Computed values

Calculations on interstitial As in 4H-SiC (P63mc) (4H polytype, charge +5, no free-carrier scattering, 1e20 defects/cm³, 300 K, relaxation-time approximation) with r²SCAN + T-matrix and Boltzmann transport (remark: this method missed its lab check on dopants that give free carriers; the defect's scattering is probably a little low) yield a phonon frequency f_50 at 50% of the accumulated κph of 2.4 THz and a phonon mean free path (MFP) at which cumulative κ reaches 50% of the total of 1800 nm.
Calculations on zinc-site carbon (C_Zn) in sphalerite zinc telluride (uncharged defects at 1E20/cm3, 300 K, relaxation-time approx.) with PBEsol (partly with r²SCAN force constants) + T-matrix and Boltzmann transport (remark: the same calculation in r2SCAN missed its lab check; from a small supercell, whose images affect the defect strongly) yield a phonon frequency f_50 at 50% of the accumulated κph of 0.88 THz and a phonon mean free path (MFP) at which cumulative κ reaches 50% of the total of 310 nm.
Calculations on a carbon interstitial defect (Cᵢ) in zinc-blende gallium phosphide (F-43m, cubic) (net charge +1, 1 unpaired e⁻, 1E20 defects/cc, temperature 300 K, relaxation-time approx., free-carrier scattering omitted) with PBEsol (partly with r²SCAN force constants) + T-matrix and Boltzmann transport (remark: the same calculation in r2SCAN missed its lab check on dopants that give free carriers; the defect's scattering is probably a little low; leaves out scattering by the defect's spin or reorientation; from a small supercell, whose images affect the defect strongly) yield a phonon frequency f_50 at 50% of the accumulated κph of 1.3 THz and a phonon mean free path (MFP) at which cumulative κ reaches 50% of the total of 470 nm.
Calculations on an iron interstitial defect (Feᵢ) in boron nitride (F-43m, cubic) (net charge +1, 1 unpaired e⁻, 1E20 defects/cc, temperature 300 K, relaxation-time approx., free-carrier scattering omitted) with r²SCAN + T-matrix and Boltzmann transport (remark: this method missed its lab check on dopants that give free carriers; the defect's scattering is probably a little low; leaves out scattering by the defect's spin or reorientation; rough, as an atom is too loosely held to be harmonic) yield a phonon frequency f_50 at 50% of the accumulated κph of 15 THz and a phonon mean free path (MFP) at which cumulative κ reaches 50% of the total of 31 nm.